First-principles data

formula; space group; case; theory; remark; ΔEf [eV]
Ni1 Ti2 W1; Fm-3m, #225; Ni_W⁰, 32-atom cell, μi = μi(pure element); DFT-PBEsol; -; -0.79
Al8 As1 P7; Amm2, #38; V_Al⁰ (site 5 of 6), 32-atom cell, μi = μi(pure element); DFT-HSE06; doubtful: it includes the strain energy of another functional's geometry; 4.77
Cu3 Ni1; C2/m, #12; V_Cu⁰ (site 2 of 3), 32-site supercell, μ_Ni at the Ni-rich limit; DFT (LDA); doubtful: it includes the strain energy of another functional's geometry; 1.70
Al1 As3 Ga2; Cc, #9; Al_i⁰, 48-atom cell, μi = μi(pure element); PET-MAD-S 1.6+D3(BJ) (machine-learned potential); -; 2.11
Sc10Ga3Bi3; P-62m; neutral Sc interstitial, 32-atom cell, from the pure elements; r²SCAN+rVV10; -; 2.20
B2 Ca1 Nb1 O6; R-3, #148; V_Ca⁰, 40-atom cell, μi = μi(pure element); SevenNet-l3i5 (machine-learned potential); -; 3.57
Ca1 Ge1 Zn1; P6_3/mmc, #194; Zn_Ge⁰, 24-atom cell, μi = μi(pure element); DFT-PBEsol; -; 1.21
S4 Te2 V1 Zr2; Cm, #8; Li_i⁰, 27-atom cell, μi = μi(pure element); HSE06+D3(BJ); doubtful: it includes the strain energy of another functional's geometry; -2.94
Cd7 Hg1 S7 Se1; Cm, #8; Cd_i⁰, 32-atom cell, μi = μi(pure element); MACE-MPA-0+D3(BJ) (machine-learned potential); -; 1.01
N1 Ni2 Si2 Sr1; I4/mmm, #139; V_Ni⁰, 30-atom cell, μi = μi(pure element); DFT-HSE06; doubtful: it includes the strain energy of another functional's geometry; 2.11
Ti4MoNi; P4/mmm; neutral Mo-on-Ti antisite (next to 4 Mo, 1 Ni and 9 Ti), 24-atom cell, from the pure elements; MACE-MPA-0 (machine-learned potential); -; -0.18
Ga2 In2 Se3 Te1; Cm, #8; V_Te⁰, 48-atom cell, μi = μi(pure element); MACE-MPA-0+D3(BJ) (machine-learned potential); -; 1.94